DFT results

Formula; Space group; Case; Functional; Remark; Result
Al7ScN8; Cm, no. 8; manganese atom occupying a scandium lattice site, alloy with an ordered atomic arrangement; DD-RSH-CAM; this method missed its lab check on levels; emission bandwidth at 300 K for electron capture by a center of charge 0 0.69 eV
CaF2 (calcium difluoride); Fm-3m, no. 225; potassium atom occupying a calcium lattice site; HSE06 hybrid DFT; not checked against measurements; emission bandwidth at 300 K for electron capture by a center of charge 0 1.09 eV
rhombohedral perovskite lanthanum aluminium oxide; -; rhenium atom occupying an aluminum lattice site; HSE06 hybrid DFT; -; emission bandwidth at 300 K for electron capture by a center of charge +2 0.73 eV
As2Se3 (diarsenic triselenide); C2/m, no. 12; niobium atom occupying an arsenic lattice site, 4i Wyckoff site, 6 Se neighbours, mean distance 2.68 Å; DD-RSH-CAM; "a charge may not be stable; this method missed its lab check on levels"; emission bandwidth at 300 K for hole capture by a center of charge +1 0.26 eV
MgZnO2; Pmc21; Fe on Zn's site, an ordered alloy; DD-RSH-CAM; this method missed its lab check on levels; emission bandwidth at 300 K for hole capture by a center of charge 0 0.76 eV
Ge4Se3S; P-1, no. 2; tungsten atom occupying a germanium lattice site, chemically ordered alloy, 2i lattice site, coordination shell of 1 S and 2 Se with mean radius 2.53 Å; DD-RSH-CAM; -; emission bandwidth at 300 K for hole capture by a center of charge 0 0.29 eV
Zn4SeS3; P-43m; Sn on Se's site, an ordered alloy; DD-RSH-CAM; -; emission bandwidth at 300 K for hole capture by a center of charge 0 0.39 eV
tausonite (strontium titanium trioxide); -; gadolinium atom occupying a strontium lattice site; DD-RSH-CAM; this method missed its lab check on levels; emission bandwidth at 300 K for hole capture by a center of charge 0 0.64 eV
AlInP2; P-4m2, no. 115; bismuth atom occupying an indium lattice site; DD-RSH-CAM; -; emission bandwidth at 300 K for electron capture by a center of charge +1 0.25 eV
MgZnSe2; P-4m2; Ge on Zn's site, an ordered alloy; HSE06 hybrid DFT; a charge may not be stable; emission bandwidth at 300 K for hole capture by a center of charge 0 0.39 eV
Al3GaP4; P-43m, no. 215; platinum atom occupying an aluminum lattice site, alloy with an ordered atomic arrangement; DD-RSH-CAM; -; emission bandwidth at 300 K for hole capture by a center of charge -1 0.27 eV
Al7BN8; Cm, no. 8; interstitial silver, alloy with an ordered atomic arrangement; DD-RSH-CAM; "a lower state may be missing; this method missed its lab check on levels"; emission bandwidth at 300 K for hole capture by a center of charge 0 0.87 eV